GeIn2Te4 (space group R3m) | r2SCAN+rVV10 | crystal density: 6.442 g/cm^3 | average nearest-neighbor distance ⟨d_NN⟩: 2.889 angstrom | cell parameter a: 4.195 angstrom | length of lattice vector c: 41.23 angstrom | In-site bond length averaged over the 6 nearest neighbours: 2.998 angstrom
monoclinic ZrWSn₂Se₈ (space group C2/m) | DFT (r2SCAN) | crystal density: 5.926 g/cm^3 | average nearest-neighbor distance ⟨d_NN⟩: 2.614 angstrom | cell parameter a: 13.25 angstrom | b-axis lattice constant: 7.780 angstrom | length of lattice vector c: 7.435 angstrom | interaxial angle β in the conventional cell: 123.2 degrees
rhombohedral NbMo₄ (space group R-3m) | DFT (r2SCAN) | crystal density: 9.871 g/cm^3 | average nearest-neighbor distance ⟨d_NN⟩: 2.735 angstrom | cell parameter a: 4.492 angstrom | length of lattice vector c: 13.77 angstrom | Nb-site bond length averaged over the 8 nearest neighbours: 2.762 angstrom
Zr4GeSn3 (space group P-43m) | DFT (r2SCAN) | crystal density: 4.891 g/cm^3 | average nearest-neighbor distance ⟨d_NN⟩: 2.721 angstrom | cell parameter a: 6.459 angstrom | Zr-site bond length averaged over the 4 nearest neighbours: 2.800 angstrom
GaAl6N3As4 (space group C2/m) | DFT-PBEsol | crystal density: 4.467 g/cm^3 | average nearest-neighbor distance ⟨d_NN⟩: 2.127 angstrom | cell parameter a: 13.22 angstrom | b-axis lattice constant: 3.186 angstrom | length of lattice vector c: 10.22 angstrom | interaxial angle β in the conventional cell: 98.18 degrees
Mg3PtPd2 (space group P4/mmm) | DFT (r2SCAN) | crystal density: 8.539 g/cm^3 | average nearest-neighbor distance ⟨d_NN⟩: 2.726 angstrom | cell parameter a: 3.033 angstrom | length of lattice vector c: 10.17 angstrom | Pd-site bond length averaged over the 14 nearest neighbours: 2.915 angstrom
MgCd4S3Te2 (space group R3m) | DFT (r2SCAN) | crystal density: 4.766 g/cm^3 | average nearest-neighbor distance ⟨d_NN⟩: 2.610 angstrom | cell parameter a: 4.328 angstrom | length of lattice vector c: 53.17 angstrom | Cd-site bond length averaged over the 4 nearest neighbours: 2.638 angstrom
cubic AgCoP (space group F-43m) | DFT (r2SCAN) | crystal density: 7.170 g/cm^3 | average nearest-neighbor distance ⟨d_NN⟩: 2.459 angstrom | cell parameter a: 5.680 angstrom | Ag-site bond length averaged over the 4 nearest neighbours: 2.459 angstrom
cubic TaRuCoMg (space group F-43m) | DFT (r2SCAN) | crystal density: 10.66 g/cm^3 | average nearest-neighbor distance ⟨d_NN⟩: 2.643 angstrom | cell parameter a: 6.105 angstrom | Mg-site bond length averaged over the 8 nearest neighbours: 2.643 angstrom
orthorhombic Cs₂AgTaSe₄ (space group Fddd) | DFT-PBEsol | crystal density: 5.291 g/cm^3 | average nearest-neighbor distance ⟨d_NN⟩: 2.737 angstrom | cell parameter a: 6.034 angstrom | b-axis lattice constant: 14.45 angstrom | length of lattice vector c: 25.06 angstrom | avg. distance from Ta to its 4 NNs: 2.413 angstrom
cubic Ti₃AlCo₄ (space group Im-3m) | DFT (r2SCAN) | crystal density: 6.573 g/cm^3 | average nearest-neighbor distance ⟨d_NN⟩: 2.554 angstrom | cell parameter a: 5.899 angstrom | avg. distance from Ti to its 8 NNs: 2.554 angstrom | avg. distance from Al to its 8 NNs: 2.554 angstrom
tetragonal MnZnTe₂ (space group P-4m2) | r2SCAN+rVV10 | crystal density: 5.563 g/cm^3 | average nearest-neighbor distance ⟨d_NN⟩: 2.710 angstrom | cell parameter a: 4.282 angstrom | length of lattice vector c: 6.114 angstrom | Te-site bond length averaged over the 4 nearest neighbours: 2.710 angstrom
rhombohedral CdPbF₆ (space group R-3) | DFT (r2SCAN) | crystal density: 5.767 g/cm^3 | average nearest-neighbor distance ⟨d_NN⟩: 2.095 angstrom | cell parameter a: 5.312 angstrom | length of lattice vector c: 15.33 angstrom | Cd-site bond length averaged over the 6 nearest neighbours: 2.222 angstrom
tetragonal NaLiTe (space group P4/nmm) | DFT (r2SCAN) | crystal density: 3.491 g/cm^3 | average nearest-neighbor distance ⟨d_NN⟩: 2.919 angstrom | cell parameter a: 4.517 angstrom | length of lattice vector c: 7.345 angstrom | Na-site bond length averaged over the 9 nearest neighbours: 3.330 angstrom
MgCu4Sn (space group F-43m), +1% biaxial strain in the (001) plane | DFT (r2SCAN) | crystal density: 7.635 g/cm^3 | average nearest-neighbor distance ⟨d_NN⟩: 2.605 angstrom | d_min(Mg–first shell): 2.886 angstrom | maximum first-shell bond length around magnesium: 3.039 angstrom | lattice strain perpendicular to the (001) planes: -0.792 %
CdLaY (space group Cmcm) | DFT (r2SCAN) | crystal density: 6.230 g/cm^3 | average nearest-neighbor distance ⟨d_NN⟩: 3.248 angstrom | cell parameter a: 5.326 angstrom | b-axis lattice constant: 12.72 angstrom | length of lattice vector c: 5.353 angstrom | Cd-site bond length averaged over the 12 nearest neighbours: 3.464 angstrom
Ti2V3Cr (space group R-3m) | DFT (r2SCAN) | crystal density: 5.776 g/cm^3 | average nearest-neighbor distance ⟨d_NN⟩: 2.531 angstrom | cell parameter a: 5.130 angstrom | length of lattice vector c: 11.37 angstrom | Ti-site bond length averaged over the 16 nearest neighbours: 2.947 angstrom
Ba4YLu3O10 (space group C2) | hybrid DFT (HSE06) | crystal density: 6.768 g/cm^3 | average nearest-neighbor distance ⟨d_NN⟩: 2.252 angstrom | cell parameter a: 17.70 angstrom | b-axis lattice constant: 6.176 angstrom | length of lattice vector c: 6.365 angstrom | interaxial angle β in the conventional cell: 111.1 degrees
orthorhombic WAlO₄ (space group Cmmm) | DFT (r2SCAN) | crystal density: 7.653 g/cm^3 | average nearest-neighbor distance ⟨d_NN⟩: 1.896 angstrom | cell parameter a: 6.340 angstrom | b-axis lattice constant: 6.641 angstrom | length of lattice vector c: 2.833 angstrom | minimum nearest-neighbour distance for W: 1.911 angstrom [observed: WAlO4 (C2/m): density 7.69 g/cm³ (single crystal)]
RbMgAuS2 (space group Cmme) | DFT (r2SCAN) | crystal density: 4.765 g/cm^3 | average nearest-neighbor distance ⟨d_NN⟩: 2.573 angstrom | cell parameter a: 6.367 angstrom | b-axis lattice constant: 13.88 angstrom | length of lattice vector c: 5.850 angstrom | S-site bond length averaged over the 3 nearest neighbours: 2.432 angstrom
trigonal WRe₃S₆Te₂ (space group P3m1) | r2SCAN+rVV10 | crystal density: 8.306 g/cm^3 | average nearest-neighbor distance ⟨d_NN⟩: 2.447 angstrom | cell parameter a: 3.285 angstrom | length of lattice vector c: 25.46 angstrom | Re-site bond length averaged over the 6 nearest neighbours: 2.449 angstrom
orthorhombic Ba₂MgS₃ (space group Immm) | DFT (r2SCAN) | crystal density: 3.919 g/cm^3 | average nearest-neighbor distance ⟨d_NN⟩: 2.877 angstrom | cell parameter a: 4.168 angstrom | b-axis lattice constant: 6.241 angstrom | length of lattice vector c: 12.88 angstrom | Mg-site bond length averaged over the 6 nearest neighbours: 2.864 angstrom
SrCdO2 (space group P4/mmm) | DFT (r2SCAN) | crystal density: 6.136 g/cm^3 | average nearest-neighbor distance ⟨d_NN⟩: 2.309 angstrom | cell parameter a: 4.332 angstrom | length of lattice vector c: 3.347 angstrom | Cd-site bond length averaged over the 4 nearest neighbours: 2.166 angstrom
PtGe (space group Imm2) | DFT (r2SCAN) | crystal density: 11.67 g/cm^3 | average nearest-neighbor distance ⟨d_NN⟩: 2.429 angstrom | cell parameter a: 2.873 angstrom | b-axis lattice constant: 13.08 angstrom | length of lattice vector c: 8.111 angstrom | Pt-site bond length averaged over the 4 nearest neighbours: 2.502 angstrom
Ag4SiGeSeS5 (space group Cm) | DFT (r2SCAN) | crystal density: 4.779 g/cm^3 | average nearest-neighbor distance ⟨d_NN⟩: 2.292 angstrom | cell parameter a: 7.132 angstrom | b-axis lattice constant: 11.74 angstrom | length of lattice vector c: 7.156 angstrom | interaxial angle β in the conventional cell: 116.5 degrees
beta-MoSi₂ (space group P6₂22) | DFT (r2SCAN) | crystal density: 6.322 g/cm^3 | average nearest-neighbor distance ⟨d_NN⟩: 2.556 angstrom | cell parameter a: 4.587 angstrom | length of lattice vector c: 6.579 angstrom | Mo-site bond length averaged over the 10 nearest neighbours: 2.616 angstrom [observed: density 6.29 g/cm³ (C40, hexagonal, X-ray), a = 4.605 Å (CrSi2 type (C40), high-temperature)]
orthorhombic WPt₂Cu (space group Pmmm) | DFT (r2SCAN) | crystal density: 18.35 g/cm^3 | average nearest-neighbor distance ⟨d_NN⟩: 2.706 angstrom | cell parameter a: 2.753 angstrom | b-axis lattice constant: 3.870 angstrom | length of lattice vector c: 5.415 angstrom | Pt-site bond length averaged over the 12 nearest neighbours: 2.732 angstrom
monoclinic AgCuAl₂S₂Te₂ (space group C2) | DFT (r2SCAN) | crystal density: 4.696 g/cm^3 | average nearest-neighbor distance ⟨d_NN⟩: 2.416 angstrom | cell parameter a: 8.195 angstrom | b-axis lattice constant: 11.23 angstrom | length of lattice vector c: 5.775 angstrom | interaxial angle β in the conventional cell: 133.6 degrees
orthorhombic ordered Ga₀.₈Al₀.₂P (space group Imm2) | DFT (r2SCAN) | crystal density: 3.765 g/cm^3 | average nearest-neighbor distance ⟨d_NN⟩: 2.361 angstrom | cell parameter a: 3.860 angstrom | b-axis lattice constant: 19.30 angstrom | length of lattice vector c: 5.456 angstrom | P-site bond length averaged over the 4 nearest neighbours: 2.363 angstrom
tetragonal ordered Cd₀.₇₅Zn₀.₂₅Se (space group I-42m) | DFT (r2SCAN) | crystal density: 5.489 g/cm^3 | average nearest-neighbor distance ⟨d_NN⟩: 2.535 angstrom | cell parameter a: 6.018 angstrom | length of lattice vector c: 12.00 angstrom | Cd-site bond length averaged over the 4 nearest neighbours: 2.653 angstrom
B5N2SbPAs (space group Cm) | DFT (r2SCAN) | crystal density: 4.846 g/cm^3 | average nearest-neighbor distance ⟨d_NN⟩: 1.760 angstrom | cell parameter a: 16.08 angstrom | b-axis lattice constant: 3.123 angstrom | length of lattice vector c: 4.388 angstrom | interaxial angle β in the conventional cell: 105.6 degrees
RbKLiTiOF5 (space group Imm2) | hybrid DFT (HSE06) | crystal density: 3.485 g/cm^3 | average nearest-neighbor distance ⟨d_NN⟩: 2.081 angstrom | cell parameter a: 5.845 angstrom | b-axis lattice constant: 5.864 angstrom | length of lattice vector c: 8.074 angstrom | Li-site bond length averaged over the 6 nearest neighbours: 2.181 angstrom